Calculated properties

Compound	Symmetry	System	Functional	Remark	Result	lab value
ordered Ge₀.₂Si₀.₈C	I4̄m2	+1.2% [110] uniaxial strain	r2SCAN+D3(BJ)	-	strain energy Es 1.617 meV/atom; uniaxial normal stress (compression negative) 4.138 GPa	-
In₂GaAlAs₄	I4̄	-	DFT-PBEsol	-	density 5.141 g/cc; avg. NN distance rNN 2.502 Å; unit-cell edge length a 5.880 Å; length of lattice vector c 11.70 Å; As-site bond length averaged over the 4 nearest neighbours 2.544 Å	-
Sr₂ZrTiO₆	I4/m	-	DFT-PBE	-	calculated band gap Eg 2.62 eV	-
B₄N₃P	Cm	-	DFT-PBEsol	-	me* 0.43 m0	-
Mo3Ir	Pmm2	on the lattice of Ru3Ir	DFT-PBE	-	avg. NN distance rNN 2.647 Å; Mo-site bond length averaged over the 12 nearest neighbours 2.702 Å	-
GaAl₂As₃	P3m1	-	RPBE	-	compression modulus 62 GPa	-
Al₂ScN₃	P3m1	-	DFT-r2SCAN	-	lowest optical-branch frequency at the BZ center (negative for an imaginary mode) 79.28 cm-1; ⟨ε∞⟩ 5.046; mean long-wavelength refractive index 2.246; birefringence Δn (ne − no) -0.020	-
aluminum oxide chloride	Pmmn	-	DFT-HSE06	-	calculated band gap Eg 7.22 eV	-
NbWS₂Se₂	P6̄m2	under biaxial strain of +1% in the (0001) plane	PBE+D3(BJ)	-	calculated band gap Eg 0.00 eV	-
Bi2IBr	Cm	-	PBE+D3(BJ)	-	me* 0.23 m0	-
strontium stannate	Imma	external pressure of 2.5 GPa	DFT-PBEsol	-	enthalpy difference with respect to the Pm3̄m structure -44.97 meV/atom	-
titania	P6₂22	under biaxial strain of -1% in the (101̄0) plane	DFT-PBE	-	length of lattice vector c 6.261 Å; density 2.209 g/cc; avg. NN distance rNN 1.818 Å; shortest bond length from O to its first coordination sphere 1.816 Å; first-shell O bond distance (max.) 1.821 Å; strain perpendicular to the (101̄0) plane 1.282 %	unstrained TiO2 (rutile, P42/mnm): density 4.24 g/cm³ (specific gravity)
ordered ReS₁.₅Se₀.₅	-	freestanding sheet, at the lattice parameters of W₂S₃Se	rSCAN	-	electronic density of states near the Fermi level (within about 0.2 eV) 0.344 states/eV per atom	-
La₂PtSiO₆	P4/mmm	-	DFT-PBE	doubtful	electronic density of states near the Fermi level (within about 0.2 eV) 0.100 states/eV per atom	-
TiAl	P-6m2	-	DFT-r2SCAN	-	lowest optical-branch frequency at the BZ center (negative for an imaginary mode) 198.3 cm-1	-
YSc	P6̄m2	under biaxial strain of +1.2% in the (0001) plane	DFT-PBEsol	without LO-TO splitting	highest optical phonon frequency at Γ 198 cm-1	-